Calculated properties

[revPBE] GeSSe, sheet: lowest Γ-point phonon frequency excluding acoustic modes (imaginary reported as negative) = 76.39 cm⁻¹
[PET-OMAD-S (machine-learned potential)] niobium selenide NbSe2, freestanding sheet, uniaxial ε = +1% along the shortest lattice translation: strain energy Es = 0.569 meV/atom, in-plane uniaxial stress (+ tensile, − compressive) = 0.555 N/m